MgSiO₃ ilmenite by HSEsol => elastic constant C33 383 GPa, elastic constant C44 112 GPa, elastic constant C66 160 GPa; vs observed: C33 = 382 GPa (ilmenite, single crystal), C44 = 106 GPa (ilmenite, single crystal), C66 = 152 GPa (ilmenite, single crystal)
perovskite NaMgF₃ [Pnma] by B3LYP => elastic constant C33 126 GPa, elastic constant C44 40.8 GPa, elastic constant C66 44.8 GPa